Simulation summary

TlGaBi2 in No. 123, +0.8% strain applied along the [100] axis by LAK → DOS within ~0.2 eV of E_F 0.482 states/eV per atom, strain-induced change in total energy 0.179 meV atom⁻¹, σ_uniaxial (tensile > 0) 0.213 GPa
CdCl2-type NiCl2 in No. 166, biaxially strained by +2% in the (0001) plane by r2SCAN+rVV10 → net magnetization 0.67 μB per atom
SmPd2Ga2 in No. 139, -2.4% strain applied along the [100] axis by MACE-MPA-0 (machine-learned potential) → strain-induced change in total energy 1.398 meV atom⁻¹, σ_uniaxial (tensile > 0) -0.919 GPa
A-Gd2O3 by DFT (PBE) → lattice constant a 3.744 Å, lattice parameter c 5.961 Å, density ρ 8.320 g/cm3, ⟨d_NN⟩ 2.326 Å; vs expt.: Gd2O3 (Ia-3): density 7.41 g/cm³ (288 to 298 K)